Simulation summary

Crystal  Symmetry  Method  Volume [Å³/atom]
ScTeI  Pmmn  r2SCAN+D4  34
trigonal LiHf4Al4C7  P-3m1, trigonal  r²SCAN  12